C on O's site near the interface of amorphous Al2O3 on bixbyite In2O3(001), 0.4 Å into the amorphous Al2O3 from interface 1; HISS (remark: one site in one model; a metastable level in HSE06; the same calculation in HSE06 missed its lab check); -1/-2 thermodynamic transition level with respect to the VBM of bixbyite In2O3 3.09 eV